DFT results

compound & symmetry & case & theory & result \\
\hline
trigonal Cd₂ZnTe₃(112̄0) surface & P3m1 & 4.5 Å thin film & GGA-PBEsol & mean NN distance 2.647 angstrom; slab thickness between the outermost nuclei 2.902 angstrom; shortest interatomic distance 2.554 angstrom \\
hexagonal MnBi(101̄0) surface & P6₃/mmc & 11.0 Å thin film & GGA-PBEsol & mean NN distance 2.767 angstrom; slab thickness between the outermost nuclei 9.687 angstrom; shortest interatomic distance 2.714 angstrom \\
tetragonal WMoN(110) surface & I4₁md & 4.5 Å thin film & GGA-PBEsol & mean NN distance 1.973 angstrom; slab thickness between the outermost nuclei 3.207 angstrom; shortest interatomic distance 1.929 angstrom \\
NbSSe & P63mc & sheet, 2 layers & PBE+D3(BJ) & mean NN distance 2.510 angstrom; thickness between the outermost atoms 9.420 angstrom; average layer spacing d_avg 6.173 angstrom \\
trigonal ordered Mg₀.₅Zn₀.₅O(112̄0) surface & P3m1 & 9.8 Å thin film & r²SCAN & mean NN distance 1.925 angstrom; slab thickness between the outermost nuclei 8.187 angstrom; shortest interatomic distance 1.865 angstrom \\
monoclinic Ni₃Sn₄(001) surface & C2/m & 15.3 Å thin film & GGA-PBE & mean NN distance 2.581 angstrom; slab thickness between the outermost nuclei 13.34 angstrom; shortest interatomic distance 2.488 angstrom \\
alpha-GeTe(112̄0) surface & R3m & 4.2 Å thin film & GGA-PBEsol & mean NN distance 2.761 angstrom; slab thickness between the outermost nuclei 2.224 angstrom; shortest interatomic distance 2.761 angstrom \\
Cd₂PCl & - & film with its surfaces parallel to the (112̄0) planes, ~9 Å thick, indexed on the ordered crystal's axes, outermost P replaced by Sb & GGA-PBEsol & mean NN distance 2.537 angstrom; thickness between the outermost atoms 8.038 angstrom; distance from a substituent to the closest unsubstituted atom of the slab 2.662 angstrom \\
monoclinic ordered Mg₀.₆Zn₀.₄O(100) surface & C2/m & 4.3 Å thin film & GGA-PBEsol & mean NN distance 1.886 angstrom; slab thickness between the outermost nuclei 3.254 angstrom; shortest interatomic distance 1.839 angstrom \\
rutile WO2 & P42/mnm & (001) surface, 4.0 Å film & GGA-PBEsol & mean NN distance 1.947 angstrom; slab thickness between the outermost nuclei 2.535 angstrom; shortest interatomic distance 1.942 angstrom \\
wurtzite AlN & P63mc & (11-20) surface, 7.8 Å film & GGA-PBEsol & mean NN distance 1.841 angstrom; slab thickness between the outermost nuclei 6.219 angstrom; shortest interatomic distance 1.792 angstrom \\
orthorhombic ZrSe₂(100) surface & Pca2₁ & 13.3 Å thin film & GGA-PBEsol & mean NN distance 2.586 angstrom; slab thickness between the outermost nuclei 12.18 angstrom; shortest interatomic distance 2.449 angstrom \\
WSBr & F-43m & (001) surface, 5.0 Å film & GGA-PBE & mean NN distance 2.490 angstrom; slab thickness between the outermost nuclei 2.887 angstrom; shortest interatomic distance 2.378 angstrom \\
GaAlN2 & P3m1 & (11-20) surface, 9.4 Å film & GGA-PBEsol & mean NN distance 1.864 angstrom; slab thickness between the outermost nuclei 7.980 angstrom; shortest interatomic distance 1.797 angstrom \\
tetragonal ordered Hf₀.₂Zr₀.₈N(001) surface & I4/m & 9.1 Å thin film & GGA-PBEsol & mean NN distance 2.198 angstrom; slab thickness between the outermost nuclei 6.910 angstrom; shortest interatomic distance 2.122 angstrom \\
NaCl-type SnSb(110) surface & - & 4.3 Å thin film & GGA-PBEsol & mean NN distance 2.897 angstrom; slab thickness between the outermost nuclei 2.918 angstrom; shortest interatomic distance 2.897 angstrom \\